Computed values

With r²SCAN+rVV10, we obtain for the reaction Zr-O + H2 → Zr-H + H-O of one molecule with one Zr-O bond in non-crystalline ZrO2 (at one 2.12 Å bond picked as typical, with the attacked Zr bonded to 7 O, and the leaving O to 3 Zr at angles of 107° and 108° to the bond, at the transition state) (remark: a learned potential made the glass; other bonds change too; the attacked bond doesn't fully break) a q_Bader(attacked Zr) of 2.64 e, a net Bader charge on the departing O of -1.28 e, a Bader effective charge of the attacking H atom from the molecule of -0.45 e and a Bader charge of the transferred hydrogen of 0.47 e.